DFT results

crystal & symmetry & system & functional & remark & result \\
\hline
PbSi$_3$Ge$_4$ & P-4m2, tetragonal & neutral antisite Si on the Ge sublattice (next to 2 Pb and 2 Si), supercell of 32 atoms & DFT (PBEsol) & - & average nearest-neighbor outward relaxation at the defect site -0.038 angstrom; maximum displacement of a host atom from its unrelaxed position 0.040 angstrom \\
HfTiN$_2$ & P-6m2, hexagonal & neutral Hf-site vacancy, supercell of 36 atoms & DFT (PBEsol) & - & average nearest-neighbor outward relaxation at the defect site 0.075 angstrom; maximum displacement of a host atom from its unrelaxed position 0.076 angstrom \\
Hf$_2$TiCN$_2$ & Imm2, orthorhombic & neutral antisite Ti on the Hf sublattice (site 2 of 2), supercell of 30 atoms & DFT (PBE) & - & average nearest-neighbor outward relaxation at the defect site -0.028 angstrom; maximum displacement of a host atom from its unrelaxed position 0.062 angstrom \\
MoAl$_5$ & P-1, triclinic & neutral Mo-site vacancy, supercell of 36 atoms & r2SCAN meta-GGA & - & average nearest-neighbor outward relaxation at the defect site -0.007 angstrom; maximum displacement of a host atom from its unrelaxed position 0.066 angstrom \\
MgZnO$_2$ & P-4m2, tetragonal & neutral Mg-site vacancy, supercell of 32 atoms & DFT (PBEsol) & - & average nearest-neighbor outward relaxation at the defect site 0.206 angstrom; maximum displacement of a host atom from its unrelaxed position 0.212 angstrom \\
SiC & C2/m & neutral Si vacancy (4-fold site), 48-atom cell & r2SCAN meta-GGA & doubtful: a label or description may not fit the structure that was computed & average nearest-neighbor outward relaxation at the defect site 0.214 angstrom \\
GeSn$_5$N$_8$ & F-43m, cubic & neutral antisite Ge on the Sn sublattice (4-fold site), supercell of 28 atoms & DFT (PBEsol) & - & average nearest-neighbor outward relaxation at the defect site -0.123 angstrom; maximum displacement of a host atom from its unrelaxed position 0.124 angstrom \\
ScAlN$_2$ & P4/mmm, tetragonal & neutral Al-site vacancy, supercell of 64 atoms & DFT (PBEsol) & - & average nearest-neighbor outward relaxation at the defect site 0.237 angstrom; maximum displacement of a host atom from its unrelaxed position 0.258 angstrom \\
W$_3$MoSe$_8$ & Pmm2, orthorhombic & neutral W-site vacancy (site 1 of 3), supercell of 24 atoms & PBE+D3(BJ) & - & average nearest-neighbor outward relaxation at the defect site -0.037 angstrom; maximum displacement of a host atom from its unrelaxed position 0.053 angstrom \\
BiTaS$_4$ & Cm, monoclinic & neutral Ta-site vacancy, supercell of 36 atoms & r2SCAN+D3(BJ) & - & average nearest-neighbor outward relaxation at the defect site -0.092 angstrom; maximum displacement of a host atom from its unrelaxed position 1.168 angstrom \\
InGa$_2$AlSb$_4$ & Pmm2, orthorhombic & neutral Al-site vacancy, supercell of 32 atoms & DFT (PBEsol) & - & average nearest-neighbor outward relaxation at the defect site -0.370 angstrom; maximum displacement of a host atom from its unrelaxed position 0.417 angstrom \\
Ta$_2$W & P4/mmm, tetragonal & neutral Ta-site vacancy (next to 8 W), supercell of 24 atoms & r2SCAN meta-GGA & - & average nearest-neighbor outward relaxation at the defect site -0.040 angstrom; maximum displacement of a host atom from its unrelaxed position 0.041 angstrom \\